At the r²SCAN+rVV10 level, CoZnSb6 (C2/m) shows an EFG Vzz (Co) of 1.95 ×10²¹ V/m², an asymmetry parameter η of the Co EFG tensor of 0.70, an absolute value of the nuclear quadrupole coupling constant of cobalt of 19.9 MHz, a max. NQR freq. (Co) of 4.03 MHz, an EFG Vzz (Zn) of 1.27 ×10²¹ V/m² and an asymmetry parameter η of the Zn EFG tensor of 0.84.

At the r2SCAN level, NbPd₅As (P4/mmm) shows an EFG Vzz (Nb) of 3.34 ×10²¹ V/m², an asymmetry parameter η of the Nb EFG tensor of 0.00, an absolute value of the nuclear quadrupole coupling constant of niobium of 25.8 MHz, a max. NQR freq. (Nb) of 4.30 MHz, an EFG Vzz (As) of 6.45 ×10²¹ V/m² and an asymmetry parameter η of the As EFG tensor of 0.00.

According to r²SCAN+rVV10, SrMgSbI (R3̄m) has an EFG Vzz (I) of -1.07 ×10²¹ V/m², an asymmetry parameter η of the I EFG tensor of 0.00, an absolute value of the nuclear quadrupole coupling constant of iodine of 17.9 MHz and a max. NQR freq. (I) of 5.36 MHz.

At the r2SCAN level, Ba₂Hf₇O₁₆ (R3̄) shows an EFG Vzz (Ba) of -10.3 ×10²¹ V/m², an asymmetry parameter η of the Ba EFG tensor of 0.00, an absolute value of the nuclear quadrupole coupling constant of barium of 58.8 MHz and a max. NQR freq. (Ba) of 29.4 MHz.

At the r2SCAN level, Nb6PtAg (Pm-3) shows an EFG Vzz (Nb) of 8.25 ×10²¹ V/m², an asymmetry parameter η of the Nb EFG tensor of 0.45, an absolute value of the nuclear quadrupole coupling constant of niobium of 63.8 MHz, a max. NQR freq. (Nb) of 10.5 MHz, an EFG Vzz (Pt) of 0.00 ×10²¹ V/m² and an EFG Vzz (Ag) of 0.00 ×10²¹ V/m².

At the r2SCAN level, Co₂Sn₃ (P6₃/mmc) shows an EFG Vzz (Co) of 1.63 ×10²¹ V/m², an asymmetry parameter η of the Co EFG tensor of 0.00, an absolute value of the nuclear quadrupole coupling constant of cobalt of 16.5 MHz and a max. NQR freq. (Co) of 3.54 MHz.

At the r²SCAN+rVV10 level, Tl3ScSb2Te6 (C2/m) shows an EFG Vzz (Sc) of 0.38 ×10²¹ V/m², an asymmetry parameter η of the Sc EFG tensor of 0.15, an absolute value of the nuclear quadrupole coupling constant of scandium of 2.03 MHz, a max. NQR freq. (Sc) of 0.434 MHz, an EFG Vzz (Sb) of -1.96 ×10²¹ V/m² and an asymmetry parameter η of the Sb EFG tensor of 0.05.

According to r2SCAN, LaMgNi₂Ge₂ (P3̄m1) has an EFG Vzz (La) of -2.27 ×10²¹ V/m², an asymmetry parameter η of the La EFG tensor of 0.00, an absolute value of the nuclear quadrupole coupling constant of lanthanum of 11.3 MHz, a max. NQR freq. (La) of 2.42 MHz, an EFG Vzz (Mg) of 1.05 ×10²¹ V/m² and an asymmetry parameter η of the Mg EFG tensor of 0.00.